Calculated properties

hexagonal YGaO3 [P63cm] was studied in DD-r2SCANH, where its calculated largest spacing between adjacent energy levels near the Fermi level equals 5.895 eV and its calculated ε(lowest unoccupied) − ε(highest occupied) equals 5.895 eV.

Within HSE06, a titanium dopant on a germanium site in Hf3Ge2 [P4/mbm] (1 in 12) is found to have a substitution energy of 2.84 eV.

Within PBEsol, Te substituting for Br (next to 2 Ca) in Rb2CaBr4 [C2/m] (1 in 20) is found to have a substitution energy of 3.12 eV.

Within PET-OMat-S (machine-learned potential), Ta3FeCo7Sn [R3m] is found to have an elastic stiffness coefficient c44 of 64.15 GPa, a highest zone-center phonon frequency of the computed cell of 363.6 cm-1, a mixing enthalpy with respect to R3m Ta3Fe8Sn and R3m Ta3Co8Sn of 0.586 meV per atom, a Hill-averaged Poisson ratio of 0.313, a longitudinal wave speed c_L in a polycrystal of 4.932 km s⁻¹ and a S-wave velocity of the polycrystalline material of 2.574 km s⁻¹.

Ge substituting for Al (site 2 of 2) in Ga4Al4PAs7 [R3] (1 in 8) was studied in r2SCAN+D3(BJ), where its substitution energy equals 1.45 eV.

AlGa5N5P [P1] was studied in r²SCAN, where its m_e* equals 0.18 mₑ.

Within r²SCAN, a neutral missing cesium atom (5-fold site) in Cs2BeO2 [C2/m] (30-atom cell, from the pure elements) is found to have a formation energy E_f of 2.96 eV.

A neutral H interstitial in KNa2Ag3P2 [R-3m] (32-atom cell, from the pure elements) was studied in r2SCAN+D3(BJ) (remark: doubtful: it includes the strain energy of another functional's geometry), where its formation energy E_f equals 0.96 eV.

A two-dimensional structure of Hf2SnS4Se2 [Cm] (2 layers) was studied in rev-vdW-DF2, where its hole effective mass m_h* harmonically averaged over directions equals 0.354 mₑ.

Hf2Zr3N4 [P-3m1] was studied in SevenNet-l3i5 (machine-learned potential) (remark: doubtful: the cell is unstable against strain in DFT), where its Hill-averaged shear modulus G_H equals 97.07 GPa, its E_Hill equals 253.6 GPa, its elastic stiffness coefficient c11 equals 383.4 GPa, its elastic stiffness coefficient c12 equals 156.0 GPa, its elastic stiffness coefficient c13 equals 148.1 GPa and its elastic stiffness coefficient c33 equals 307.1 GPa.

Within r2SCAN+rVV10, potassium bisulfide [R3m] is found to have a calculated band-gap energy of 3.73 eV.

A sheet of Hf4SnSe9Te [Cm] (1 layer) was studied in rVV10, where its calculated band-gap energy equals 0.00 eV.

Cd substituting for Al (next to 4 Pt) in Pt2CuAl3 [P-4m2] (1 in 12) was studied in r2SCAN+rVV10 (remark: doubtful: it includes the strain energy of another functional's geometry), where its substitution energy equals 1.41 eV.

Within HSE03, the (110) TaRh2Al surface [P4/mmm] (4.1 Å film) is found to have a work function Φ of 4.44 eV.

Within HSE06, Mn substituting for Cd (next to 2 S, 1 Se and 1 Te) in Cd6S4SeTe [P1] (1 in 12) is found to have a calculated largest spacing between adjacent energy levels near the Fermi level of 1.217 eV, a calculated ε(lowest unoccupied) − ε(highest occupied) of 1.217 eV, a total magnetic moment per cell of 5 μB and a maximum spin magnetic moment on a single atom of 4.502 μB.

Within vdW-DF-C09, a copper dopant on a gold site in LaYAuSi3 [Fmmm] (1 in 4) (remark: doubtful: it includes the strain energy of another functional's geometry) is found to have a substitution energy of 0.41 eV.

In experiments on undoped LiNbO3 (R3c), the optical gap is 3.8 eV (single crystal, approximate, absorption edge at 330 nm). Co substituting for Li in ilmenite-type LiNbO3 [R-3] (12.5% Co) was studied in HISS (remark: doubtful), where its calculated largest spacing between adjacent energy levels near the Fermi level equals 3.444 eV.

Within rev-vdW-DF2, Ag2Cu2Al [P3m1] (remark: doubtful: it includes the strain energy of another functional's geometry) is found to have an enthalpy of formation of 0.04 eV per atom.

the (010) Ba3Zn2P4 surface [C2/m] (6.5 Å film) was studied in PBEsol, where its surface energy per unit area equals 0.80 J m⁻².

the (110) Hf3Mn2Pd surface [P4/mmm] (9.0 Å film) was studied in HSE06, where its N(E) within ~0.2 eV of E_F equals 0.445 states/eV per atom and its electron spin polarization in an energy window around E_F equals 5.57 %.

Measurements on CaTiO3 (Pnma) find a band gap of 3.6 eV (approximate). Within MGGAC, CaTiO3 [R-3] is found to have a calculated band-gap energy of 4.45 eV.

Within r2SCAN+D3(BJ), the (11-20) TaTi2SiC4 surface [P3m1] (6.5 Å film) is found to have a N(E) within ~0.2 eV of E_F of 0.260 states/eV per atom.

the (100) Ba6CaMg surface [I4/mmm] (9.5 Å film) was studied in HSE06, where its N(E) within ~0.2 eV of E_F equals 1.239 states/eV per atom.

A tungsten dopant on a cadmium site in rocksalt cadmium(II) selenide (1 in 16) was studied in r²SCAN (remark: doubtful: a missing or small moment may come from starting with too little spin, or none), where its mean distance between the dopant and its 6 nearest neighbours equals 2.594 Å.